## SrBi2Ta2O9 (space group I4/mmm)
r2SCAN results
remark: has imaginary modes
optical dielectric constant: 5.46
refr. index: 2.34
n_max − n_min: 0.099
reflectance R (hν < E_g): 0.161
electronic polarizability volume: 26.9 Å³ per formula unit
highest polar LO phonon frequency: 784 cm⁻¹
experiment: SrBi2Ta2O9 (Cmc21): electronic permittivity 5.3, refractive index 2.25 (film, at 1064 nm)

## europium hydride chloride (space group P4/nmm, no. 129)
r2SCAN results
average phonon frequency of the Eu atoms: 91 cm⁻¹
average phonon frequency of the H atoms: 889 cm⁻¹
average phonon frequency of the Cl atoms: 158 cm⁻¹